Simulation summary

We ran GGA-PBEsol on Co₂Ni₂Cu (P-3m1) and found that its net magnetic moment μ is 0.86 μB per atom.